Computed values

- Ru(0001)-p(2×2)-O (θ = 1/4, hcp sites), C atom (in C7H9Ru; bonded to 3 C and Ru) of the adsorbed product of the step Ru(EtCp)2 → Ru(EtCp)* + EtCp*, coverage 0.99 per nm²: r2SCAN ΔSCF on r2SCAN+rVV10 geometries (remark: not checked against measurements; the product may have lower forms) core-level C 1s binding-energy shift (relative to C bonded to 3 C and Ru in gaseous Ru(EtCp)2, after adding the adsorbate-free surface's work function) 0.16 eV, initial-state part of the C 1s shift (relative to C bonded to 3 C and Ru in gaseous Ru(EtCp)2, after adding the adsorbate-free surface's work function) 2.24 eV, final-state (screening) part of the C 1s shift (relative to C bonded to 3 C and Ru in gaseous Ru(EtCp)2, after adding the adsorbate-free surface's work function) -2.08 eV
- isolated neutral Cl–Xe atom pair, lowest electronic state found, classical scattering by the repulsive part of the potential, by centre-of-mass energy: scalar-relativistic r2SCAN (remark: not checked against measurements) momentum-transport cross section for collisions at 100 eV 4.90 Å², momentum-transport cross section for collisions at 300 eV 2.88 Å², momentum-transport cross section for collisions at 1000 eV 1.41 Å², momentum-transport cross section for collisions at 3000 eV 0.677 Å²
- amorphous Ga-Zn oxide (Ga:Zn = 1:2), Zn atom (bonded to 4 O; 2.99 Å from the defect) at interstitial H (charge +1; as a hydroxyl; nearest metals Zn at 2.3 Å, Ga at 2.4 Å, Ga at 2.8 Å, Zn at 3.0 Å and Zn at 3.1 Å): LAK on r2SCAN geometries (remark: such values missed their lab check; a learned potential made the glass; includes a lasting rearrangement of the glass; the sign means little, as η is near 1) nuclear quadrupole coupling constant C_Q of ⁶⁷Zn -28.1 MHz
- YCu2Ge2 (I4/mmm, no. 139), r2SCAN structure: r2SCAN+SOC + Boltzmann transport with a constant mean free path (remark: the same calculation in r2SCAN missed its lab check) apparent charge-carrier density from the modulus of the mean Hall constant at 295 K 1.80 ×10²² cm⁻³, carrier Hall mobility normalised to a mean free path of 1 nm at 295 K 1.93 cm2/V·s
- gaseous HfCl(OMe), name: chloro(methoxo)hafnium: ωB97M-V//ωB97X-D3(BJ) (remark: not checked against measurements; the spin-orbit correction may lower a closed shell slightly too much) vertical IE 7.53 eV, adiabatic ionization potential 6.97 eV, vertical electron affinity 0.52 eV, adiabatic electron affinity EA_ad 0.66 eV
- an N vacancy near the interface of Si3N4 on Si(001), 0.1 Å into the Si from interface 1, total charge +2, reaction: H in the N vacancy → the vacancy + H on a nearby anion: HISS + transition-state theory with a kT/h prefactor (remark: one path at one site in one model; the products have a lower arrangement; not checked against measurements) log10 of the ZPE-corrected reverse rate constant in s⁻¹ at 125 °C -2.8, log10 of the ZPE-corrected reverse rate constant in s⁻¹ at 400 °C 3.8
- the gas-phase dissociative electron attachment e⁻ + Al(EtCp)Me2 → AlMe2⁻ + EtCp: B2GP-PLYP-D3(BJ)//ωB97X-D3(BJ) (remark: not checked against measurements) 0 K thermochemical threshold energy 2.55 eV
- Cl-terminated Si0.5Ge0.5(100)-(2×1) with one Cl per dimer atom, etch step (*Ge)2SiCl2 + HCl(g) → (*Ge)SiCl3 + *GeH (HCl breaking the Si-Ge back bond; once the site has reacted with 1 HCl), at the Si that starts bonded to Cl at 2.05, Cl at 2.07, Ge at 2.40 and Ge at 2.41 Å, whose 2.41 Å bond breaks, 1.22 nm² cell: rev-vdW-DF2//r2SCAN+rVV10 (remark: not checked against measurements; includes the strain of a crowded layer; one random arrangement of the alloy; other bonds change too) reaction energy ΔE_r (product relative to isolated reactants) 0.36 eV
- CH3CHCH2* → CH3CHCH* + H* on the Al-terminated Al3Ti(110) surface: harmonic transition-state theory on r2SCAN+rVV10//rev-vdW-DF2 (remark: the same calculation in rev-vdW-DF2 missed its lab check on barriers) log10(k_1/s⁻¹), forward step, T = 200 °C 5.5, log10(k_1/s⁻¹), forward step, T = 300 °C 6.9, log10(k_1/s⁻¹), forward step, T = 400 °C 7.9, 300 °C reverse rate constant per site at unit coverages, log10(k/s⁻¹) 5.6, log10 of the reactive sticking coefficient at 300 °C -7.1
- Ag substituting for one Co atom at a depth of 2.1 Å in Al/Co-terminated CoAl(110): BEEF-vdW on rescaled rev-vdW-DF2 geometries (remark: the same calculation in rev-vdW-DF2 missed its lab check on pure metals; run without spin, though it may be magnetic) substitution energy of Ag for Co relative to solid Ag and ferromagnetic bulk Co 1.61 eV, segregation energy relative to the equivalent site 4.1 Å below the surface (negative if this site is favored) -0.55 eV
- c-silicon, Fe in an interstitial position adjacent to H in an interstitial position (Fe_i–H_i), net spin 2 μB at charge +1 and 3 μB at charge 0, in a metastable form at charge 0: HISS (remark: other motions may carry the capture; one vibration describes it poorly; such barriers missed their lab check, and real ones can be far lower) Marcus barrier for valence-band hole capture by the 0 charge state 0.06 eV
- amorphous InGaZnO4 (a-InGaZnO4), O atom (neighbours Ga at 1.93 Å (which has 4 O), In at 2.16 Å (5 O), In at 2.17 Å (6 O), In at 2.34 Å (6 O); 2.5 Å from the defect) at an O vacancy (charge 0; the missing O was bonded to 3 In and 1 Ga; nearest metals In at 1.8 Å, In at 2.0 Å, In at 2.2 Å, Ga at 2.4 Å and Ga at 3.3 Å), 1 eV broadening, energy scale calibrated to ZnO's measured peak: r2SCAN with a full core hole (remark: such values missed their lab check; a learned potential made the glass) leading-edge position of the O K-edge XAS at σ_abs = 0.25 Mb 531.89 eV, normalized first moment of the O K-edge XAS spectrum over 528–548 eV 538.44 eV, photon energy of the 1st of 3 absorption maxima at the oxygen K edge 534.1 eV, photon energy of O K-edge absorption peak 2 of 3 538.2 eV, photon energy at the 3rd of 3 O K-edge absorption maxima 540.2 eV